{"compound": "K2NaGaP2", "space_group": "No. 72", "system": "uniaxially strained by +3% along [010]", "method": "PBE", "effective mass of electrons [mₑ]": 0.17}
{"compound": "ordered Mg0.5Zn0.5SiN2", "space_group": "No. 7", "system": "uniaxially strained by +1.2% along [010]", "method": "PBEsol", "effective mass of electrons [mₑ]": 0.34}
{"compound": "Na2SnTeO6", "space_group": "No. 148", "method": "r2SCAN", "effective mass of electrons [mₑ]": 0.48}
{"compound": "ordered Mg0.5Zn0.5O", "space_group": "No. 156", "system": "-1.2% (0001) biaxial strain", "method": "PBEsol", "effective mass of electrons [mₑ]": 0.26}